Computed values

Rb2Sb4O11 (C2/m) was studied in r2SCAN, where its modulus of rigidity equals 43 GPa and its Young's modulus equals 109 GPa.
Mg4Ti15ReN20 (magnesium titanium rhenium nitride) (P4/m) was studied in r2SCAN, where its ρ equals 5.61 g/cm^3, its E_coh equals 6.20 eV per atom and its N(EF) equals 0.252 per eV per atom.
The (11-22) surface of Ti6O (P-31c) was studied in r2SCAN, where its WF equals 3.93 eV.
the Fe-Co-Ga compound FeCo4Ga (C2/m) was studied in r2SCAN, where its ρ equals 8.71 g/cm^3, its ΔE vs. competing phases equals 55 meV atom⁻¹, its E_coh equals 4.52 eV per atom and its N(EF) equals 0.68 per eV per atom.